DFT results

RuIr2Co, (100) thin film, ~8 Å thick ({110} of the parent tetragonal lattice), outermost Ru replaced by Pt
functional: HISS
remark: doubtful
work function φ: 5.01 eV

Pt3TeS2Se3 [P3m1, #156], neutral Pt on the Se site (site 2 of 3), supercell of 36 atoms
functional: r2SCAN+D3(BJ)
greatest distance moved by any host atom: 0.197 Å

ScTiNi2(110) [P4/mmm, #123], 8.5-Å-thick slab
functional: LDA
work function φ: 3.69 eV

ZrAu2Ga [Fm-3m, #225], Cu substitutional on Au, 1/16 substitution
functional: r²SCAN
substitution energy E_sub: 0.47 eV

Ru3RhCo3 [R3m, #160]
functional: PET-OMat-S (machine-learned potential)
GH: 131.5 GPa
Young's modulus (Voigt–Reuss–Hill average): 330.1 GPa
single-crystal elastic constant C11: 440.3 GPa
single-crystal elastic constant C12: 147.8 GPa
single-crystal elastic constant C13: 104.1 GPa
single-crystal elastic constant C33: 431.8 GPa

ZrB12 [Fm-3m, #225]
functional: HSE06
electronic density of states near the Fermi level (within about 0.4 eV): 0.086 states/eV per atom

CdHg2ZnS4 [I-42m, #121]
functional: r²SCAN
formation enthalpy: -0.56 eV per atom

Nb2FeGa3(10-10) [P6_3/mmc, #194], 8.7-Å-thick slab
functional: HSE06
remark: doubtful
work function φ: 4.13 eV

CaNi2Cu4 [I4/mmm], (101) surface, 11.3 Å film
functional: vdW-DF-cx
remark: doubtful: it includes the strain energy of another functional's geometry
surface energy: 2.10 J/m²

Ti2Ir9Co [P4/mmm], Ru substituting for Ir (site 1 of 4), 1 in 36
functional: GGA-PBEsol
remark: not the ground state
length of lattice vector a: 3.805 Å
unit cell dimension c: 11.44 Å
average bond length at the dopant site (12 nearest neighbors): 2.661 Å
relative change in volume per atom: -0.116 %

WSi2C3 [P3m1, #156], Sn substitutional on C (next to 1 Si and 3 W), Sn doping level: 8.33%
functional: WC
remark: doubtful: the cells may differ in a second way, such as a distortion that only some of them made, so their differences needn't come from the stated change
electronic density of states near the Fermi level (within about 0.4 eV): 0.251 states/eV per atom

MnAu5Zn2 [Pbam, #55], neutral Au vacancy defect (site 1 of 3), supercell of 32 atoms
functional: HSE03
electronic density of states near the Fermi level (within about 0.4 eV): 0.271 states/eV per atom
spin polarization around the Fermi energy: -7.63 %
M_tot per cell: 18.08 Bohr magnetons
maximum spin magnetic moment on a single atom: 4.485 Bohr magnetons